[r2SCAN+rVV10 and r2SCAN] Ag₂CdSiTe₃Se (space group Cm, no. 8): frequency ω of the strongest infrared-active mode = 380 cm^-1, intensity of the strongest infrared line = 323 km/mol, ΣI_IR = 1299 km/mol, maximum polar-mode LO frequency ωLO = 390 cm^-1
[DFT-r2SCAN] ordered MgSe₀.₅S₀.₅ (space group P3m1, no. 156), temperature: 300 K: frequency ω at which the normalized cumulative κL of 100 nm grains reaches 50% = 85 cm^-1, frequency ω at which the normalized cumulative κL of 100 nm grains reaches 90% = 156 cm^-1
[r2SCAN with spin–orbit coupling] DyCl3 (space group Cmcm), electrons: thermopower at 600 K for a doping level of 1e+18 cm⁻³ = -604 uV/K, thermopower at 600 K for a doping level of 1e+19 cm⁻³ = -406 uV/K, thermopower at 600 K for a doping level of 1e+20 cm⁻³ = -216 uV/K, thermopower at 600 K for a doping level of 1e+21 cm⁻³ = -74 uV/K
[DFT-r2SCAN] LiNbO3-type magnesium metastannate: static εr = 10.6; vs observed: MgSnO3 (phase not stated): static permittivity = 33 (ceramic, 293 K, at 1 MHz)